DFT results

rev-vdW-DF2 run on the reaction O3* → O2* + O* on Cu(111) (remark: it probably has a faster way to split) finished: TS bond distance of the cleaving O–O bond = 1.64 Å, magnitude of the TS imaginary frequency with the slab atoms held fixed = 254 1/cm, transition-state net Bader charge of the adsorbate = -1.13 e, zero-point vibrational energy correction to the forward reaction barrier = -0.02 eV